Simulation summary

With r²SCAN+rVV10 with the RPA's correction, we obtain for a neutral Pb vacancy in Pb (space group Fm-3m) a RPA-corrected E$_{f}$(V_Pb) of 0.78 eV.